First-principles data

| formula | symmetry | system | theory | remark | result |
|---|---|---|---|---|---|
| In$_{2}$Au | I4/mcm | - | HSE03 | doubtful | density of electronic states g(E) within roughly 0.4 eV on either side of the Fermi level 0.300 states/eV per atom |
| Ag$_{16}$Ca$_{6}$N | Im$\bar{3}$m | Ca-site Hf (HfCa), 1 out of 12 | r²SCAN+SOC | - | density of electronic states g(E) within roughly 0.4 eV on either side of the Fermi level 0.392 states/eV per atom |
| AlZnLa | Imm2 | neutral vacant La site (VLa) (site 1 of 2), supercell of 24 atoms | r²SCAN+D3(BJ)-ATM | doubtful: the average over energy may be far from the value at the Fermi level itself, and can even change the other way | density of electronic states g(E) within roughly 0.4 eV on either side of the Fermi level 0.484 states/eV per atom |
| Ni$_{3}$Pt$_{2}$B$_{2}$ | C2/m | neutral vacant Ni site (VNi) (4-fold site), supercell of 35 atoms | DFT-HSE06 | - | density of electronic states g(E) within roughly 0.4 eV on either side of the Fermi level 0.333 states/eV per atom |
| CuMoTi | P4/nmm | - | DFT-HSE06 | - | density of electronic states g(E) within roughly 0.4 eV on either side of the Fermi level 0.402 states/eV per atom |
| Hf3NbS8 | P-3m1 | As substituting for S (site 3 of 4), 1 in 24 | HSE06+D3(BJ) | - | density of electronic states g(E) within roughly 0.4 eV on either side of the Fermi level 0.276 states/eV per atom |
| alpha-W | - | - | HISS | - | density of electronic states g(E) within roughly 0.4 eV on either side of the Fermi level 0.272 states/eV per atom |
| Co2Si | Pnma | - | optB86b-vdW | - | density of electronic states g(E) within roughly 0.4 eV on either side of the Fermi level 0.982 states/eV per atom; spin polarization near the Fermi level -3.27 %; max. atomic spin moment m$_{s}$ 0.274 μ_B |
| Pt2Si | P31m | - | rev-vdW-DF2 | - | density of electronic states g(E) within roughly 0.4 eV on either side of the Fermi level 0.220 states/eV per atom |
| SnAlIrCd | Cmc2$_{1}$ | - | WC | - | density of electronic states g(E) within roughly 0.4 eV on either side of the Fermi level 0.337 states/eV per atom |
| Hf3V8Mo | Cm | neutral Hf vacancy (next to 3 Hf, 1 Mo and 12 V), 36-atom cell | MS0 | - | density of electronic states g(E) within roughly 0.4 eV on either side of the Fermi level 1.318 states/eV per atom |
| HgSn$_{3}$Pb$_{2}$Te$_{6}$ | P$\bar{1}$ | Pb-site Sb (SbPb), 1 out of 6 | DFT-HSE06 | doubtful: the cells may differ in a second way, such as a distortion that only some of them made, so their differences needn't come from the stated change | density of electronic states g(E) within roughly 0.4 eV on either side of the Fermi level 0.153 states/eV per atom |